Simulation summary

| Formula | Space group | Method | Remark | Formation energy per atom [eV atom⁻¹] |
|---|---|---|---|---|
| potassium hexafluoroosmate(V) (KOsF<sub>6</sub>) | No. 148 | vdW-DF-C09 | - | -2.30 |
| Pt<sub>4</sub>Ni<sub>5</sub>PdCu<sub>2</sub> | No. 107 | DFT-PBEsol | - | -0.04 |
| TiW<sub>2</sub>NbO<sub>8</sub> | No. 35 | DFT (LDA) | doubtful: it includes the strain energy of another functional's geometry | -2.80 |
| Pt<sub>5</sub>Pd<sub>3</sub> | No. 123 | DFT-HSE06 | doubtful: it includes the strain energy of another functional's geometry | -0.02 |
| NiCu2Sn4 | R-3m | DFT-r2SCAN | - | 0.00 |
| Rb<sub>4</sub>Cu<sub>3</sub>AuO<sub>8</sub> | No. 8 | DFT-HSE06 | - | -0.91 |
| Ba4Ta2O9 | P63/m | DFT (LDA) | doubtful: it includes the strain energy of another functional's geometry | -3.27 |
| barium zinc oxide (BaZnO<sub>2</sub>) | No. 33 | DFT (LDA) | doubtful: it includes the strain energy of another functional's geometry | -2.29 |